Calculated properties

At the RPBE ΔSCF on r²SCAN+rVV10 geometries level, a surface Ru atom (bonded to 9 Ru, and to Hf of the adsorbate; 0.1 Å below the adsorbate-free surface's top heavy atom) beside intact adsorbed Hf(OEt)4 on bare Ru(0001) (coverage 0.63 per nm²) (remark: its lab check passed, but had no case like this) shows an E_B(Ru 3d5/2) (E_F = 0, calibrated to one experimental line) of 279.50 eV and a binding energy offset of the ruthenium 3d5/2 photoemission peak from the substrate's own peak of -0.50 eV.
At the HSE06 ΔSCF on r²SCAN+rVV10 geometries level, a Ru atom (bonded to 7 C, and to N and Si of the surface) of intact adsorbed Ru(EtCp)2 on pristine β-Si3N4(0001) (adsorbed at an areal density of 0.67/nm²) (remark: its lab check passed, but had no case like this; the surface is metastable, as it has a lower form; partly dissociated, with a bond stretched by over 18%; its calibration, in a metal, may not carry over; less sure for a transition metal in a compound) shows a Ru 3d5/2 binding energy (referenced to the vacuum level of the adsorbate-free surface, calibrated to one measured line) of 286.54 eV.